First-principles data

Formula, Symmetry, System, Method, Result
ordered PbHg0.5Zn0.5S2, R3m, -, DFT-PBEsol, enthalpy of formation -0.35 eV per atom
cesium nickel rhodium chloride CsNiRhCl6, P-31m, applied [11-20]–[1-100] shear of +1.5%, hybrid DFT (HSE06), calculated band-gap energy 0.00 eV
Ti-Al compound TiAl7, Fm-3m, -, hybrid DFT (HSE06), calculated band-gap energy 0.00 eV
barium aluminum zirconium oxide BaAl2ZrO6, P2_1/c, -, DFT (r2SCAN), enthalpy of formation -3.36 eV per atom
Ba1 Hf1 O8 Sb2, P-3m1, -, DFT (r2SCAN), VRH shear modulus G 27.10 GPa; modulus of elasticity (Hill average) 71.26 GPa; C11 128.8 GPa; C12 78.41 GPa; C13 25.66 GPa
platinum tantalum sulfide Pt2TaS6, C2/m, with the lattice vectors of Zr2TaS6, r2SCAN+rVV10, mean nearest-neighbour distance 2.422 angstrom; ⟨d⟩ from the Pt site to its 6 NNs 2.417 angstrom
ordered Ta0.5Nb0.5S2, P2/m, -, rev-vdW-DF2, volume per atom 19.6 Å³/atom
RbAg2AuS2, C2/m, C2/m order with 33% unlike pairs, hybrid DFT (HSE06), density 5.022 g/cm3; mean nearest-neighbour distance 2.567 angstrom; a-axis lattice constant 10.18 angstrom; b lattice parameter 6.174 angstrom; lattice constant c 11.84 angstrom; angle between the a and c axes of the conventional cell 90.84 degrees